First-principles data

| Crystal | Space group | Case | Functional | Remark | Result |
|---|---|---|---|---|---|
| Fe<sub>2</sub>Ni<sub>2</sub>Ga | R-3m | lattice fixed to that of Fe<sub>2</sub>Ni<sub>2</sub>Al | DFT-r2SCAN | - | average distance from each atom to its closest neighbor 2.448 Å; avg. NN distance at the Ga site (8 neighbors) 2.475 Å |
| La<sub>2</sub>MnO<sub>2</sub> | I4/mmm | - | DFT (LDA) | not the ground state | total magnetic moment per atom 0.8 Bohr magnetons per atom |